{"compound": "TaMo3S8", "space_group": "Imm2", "system": "-0.5% uniaxial strain along [010]", "method": "PBE+D3(BJ)", "density of states N(E) averaged over approximately E_F ± 0.4 eV [states/eV per atom]": 0.229, "energy relative to the unstrained structure [meV per atom]": 0.164, "applied uniaxial stress (σ > 0 for tension) [GPa]": -0.362}
{"compound": "Si2CGe", "space_group": "P3m1", "system": "+1% biaxial strain in the (0001) plane, other dimensions held", "method": "GFN1-xTB (tight binding)", "density of states N(E) averaged over approximately E_F ± 0.4 eV [states/eV per atom]": 0.094}
{"compound": "VO2(B)", "space_group": "C2/m", "system": "-3% uniaxial strain along [100]", "method": "r²SCAN", "density of states N(E) averaged over approximately E_F ± 0.4 eV [states/eV per atom]": 0.351, "degree of spin polarisation around E_F [%]": 99.86, "maximum local spin moment [μ_B]": 1.203}
{"compound": "TaW3S8", "space_group": "Pmm2", "system": "-3% biaxial strain in the (010) plane, other dimensions held", "method": "r2SCAN+D3(BJ)", "density of states N(E) averaged over approximately E_F ± 0.4 eV [states/eV per atom]": 0.252, "energy relative to the unstrained structure [meV per atom]": 33.12, "mean in-plane stress (negative in compression) [GPa]": -10.22}
{"compound": "hexagonal CoIn3Lu2", "space_group": "P6_3/mmc", "system": "+2.4% uniaxial strain along [0001]", "method": "GGA-PBEsol", "density of states N(E) averaged over approximately E_F ± 0.4 eV [states/eV per atom]": 0.695, "degree of spin polarisation around E_F [%]": 1.30, "maximum local spin moment [μ_B]": 0.278, "energy relative to the unstrained structure [meV per atom]": 5.311, "applied uniaxial stress (σ > 0 for tension) [GPa]": 3.472}
{"compound": "BaMo6S8", "space_group": "R-3", "method": "r²SCAN", "density of states N(E) averaged over approximately E_F ± 0.4 eV [states/eV per atom]": 0.460}
{"compound": "hexagonal WSe3 (tungsten triselenide)", "space_group": "P6/mmm", "method": "r2SCAN+D3(BJ)", "density of states N(E) averaged over approximately E_F ± 0.4 eV [states/eV per atom]": 0.669, "E − E(P-421m) [meV per atom]": 207.2}
{"compound": "tetragonal Mn3S2Se", "space_group": "I-4m2", "system": "no spin", "method": "GGA-PBEsol", "density of states N(E) averaged over approximately E_F ± 0.4 eV [states/eV per atom]": 1.085, "E − E_FM (FM-initialized reference) [meV per Mn atom]": 179.9}